compound & symmetry & method & result \\
\hline
TlBa$_2$RhNb$_2$O$_9$ & No. 164 & r²SCAN & formation energy per atom -2.54 eV per atom \\
CaBi$_2$S$_4$ & No. 166 & r2SCAN+rVV10 & magnetic moment per atom 0.00 μB/atom \\
NiPt6Al & Fm-3m & r²SCAN & ρ$_{calc}$ 17.90 g/cc; ΔE vs. competing phases 31 meV/atom; cohesive energy 5.68 eV per atom; electronic density of states at the Fermi level N(E$_F$) 0.96 per eV per atom \\
ScB$_3$C$_3$ & No. 189 & HSE06 & calculated min. direct gap 1.42 eV \\